Calculated properties

Crystal; Symmetry; Theory; Remark; Highest optical phonon frequency at Γ [cm⁻¹]
MgCu2SnTe4; Amm2; SevenNet-l3i5 (machine-learned potential); without LO-TO splitting; 241
CsMg2Cd2As3; Pmmm, orthorhombic; PET-MAD-S 1.6 (machine-learned potential); without LO-TO splitting; 268
Mg2ScPd9; R-3m, rhombohedral; MACE-MPA-0 (machine-learned potential); without LO-TO splitting; 290
TiWIr6; P-6m2, hexagonal; HSE; without LO-TO splitting; 258
BaLa2Se3; P-3m1, trigonal; GGA-PBEsol; without LO-TO splitting; 183
CaNi2Pd2Pb6; Amm2, orthorhombic; GGA-PBEsol; without LO-TO splitting; 153
CrNi6Sn; P4/mmm, tetragonal; PET-OMat-S (machine-learned potential); without LO-TO splitting; 278
C28H10F8Te4; P2_1/c, monoclinic; rVV10; without LO-TO splitting; 3173
CoFe8Pd3; P2/m, monoclinic; EAM (force field); without LO-TO splitting; 251
Fe5Co2Sn; I4/mmm; MACE-MPA-0 (machine-learned potential); "doubtful: it relaxed to a cell whose proportions differ from the given one's by over 8%; without LO-TO splitting"; 233
Ni3Cu4; R3m, rhombohedral; EAM (force field); without LO-TO splitting; 299
CsIn2P; I41/amd; MACE-MPA-0 (machine-learned potential); without LO-TO splitting; 119
Nb2Mn3Pt; P63/mmc; PET-OMat-S (machine-learned potential); without LO-TO splitting; 317
Cu2FeGaSe4; I-42m, tetragonal; MACE-MPA-0 (machine-learned potential); without LO-TO splitting; 225
Sc3InO; Pm-3m, cubic; SevenNet-0 (machine-learned potential); without LO-TO splitting; 282
TiMnIrGe; F-43m; DFT-LDA; without LO-TO splitting; 252